{"formula": "Ni3Sn", "sg": "I4/mmm, tetragonal", "xc": "SOGGA", "average DOS within approximately ±0.2 eV of the Fermi level [states/eV per atom]": 0.634, "⟨v_F⟩ [10⁵ m/s]": 3.992}
{"formula": "Au4CuIn", "sg": "P3m1, trigonal", "xc": "WC", "average DOS within approximately ±0.2 eV of the Fermi level [states/eV per atom]": 0.268}